DFT results

1. Hf3SnSe8 (space group P2/m), sheet, 2 layers: HISS calculated band gap 0.9 eV
2. La-Pd-In compound LaPd₄In₂ (space group No. 139), (101)-oriented surface, 4.4 Å film: r²SCAN+SOC surface energy 1.1 J/m²
3. Hf-Ti-Zn compound Hf₄TiZn₅ (space group No. 123), (101)-oriented surface, 9.5 Å film: DFT (r2SCAN) mean distance to the nearest neighbour 2.766 Å, distance between the film's outermost nuclei 8.923 Å, shortest distance between two atoms 2.675 Å
4. Fe-Sn-Pb compound Fe₂Sn₃Pb (space group No. 42): DFT (r2SCAN) density 9.191 g/cm³, mean distance to the nearest neighbour 2.794 Å, lattice constant a 5.364 Å, lattice constant b 9.598 Å, lattice constant c 9.474 Å, mean distance from Sn to its 15 nearest neighbours 3.265 Å
5. La-Ga-Al compound LaGaAl (space group No. 194), germanium atom occupying an aluminum lattice site, 1 in 8: PET-MAD-S 1.6 (machine-learned potential) substitution energy -0.6 eV
6. GeBi4STe6 (space group P-3m1), Se substituting for Te (site 3 of 3), 1 in 18: SCAN (remark: doubtful: it includes the strain energy of another functional's geometry) substitution energy -0.2 eV
7. silver aluminum selenide (112̄0) surface (space group No. 166), 3.7 Å film: DFT-LDA ionization potential 6.2 eV
8. PtPd12In3 (space group P4/mmm), Ag substituting for In (site 1 of 2), 1 in 6: DFT (r2SCAN) density of states within about 0.4 eV of the Fermi level 0.954 states/eV per atom